Computed values

* ordered SnS0.4Se0.4Te0.2 (#160), in the Ge5S2Se2Te lattice: r2SCAN meta-GGA calculated band gap 0.00 eV
* BaCaPbBi intermetallic (#47): PBEsol+D3(BJ) calculated band gap 0.00 eV
* MgPd5 intermetallic (#65), biaxially strained by +2.4% in the (001) plane: HSE06 hybrid DFT calculated band gap 0.00 eV
* ordered BaPdTe0.75Se0.25 (#44), biaxially strained by +2% in the (010) plane: GGA-PBEsol calculated band gap 0.00 eV
* ordered MgAl0.5In1.5O4 (#166): HSE06 hybrid DFT calculated band gap 3.79 eV
* Lu4N2S2Se (#12), in the Y4N2S2Se lattice: HSE06 hybrid DFT calculated band gap 2.55 eV
* AgRuAu2 intermetallic (#119): r2SCAN+SOC calculated band gap 0.00 eV
* ordered CdS0.2Te0.8 (#160), +1.6% uniaxial deformation along [1-100], cell otherwise fixed: MN12-SX calculated band gap 1.00 eV
* Sr2Cu2Al intermetallic (#71): HSE06 hybrid DFT calculated band gap 0.00 eV
* ordered Sn0.25Si0.125Ge0.625 (#8): GGA-PBEsol calculated band gap 0.00 eV
* W4C3 (Cmmm), on the lattice of V4C3: HSE06 hybrid DFT calculated band gap 0.00 eV
* lanthanum silver arsenide (LaAgAs) (#187): HISS+SOC calculated band gap 0.00 eV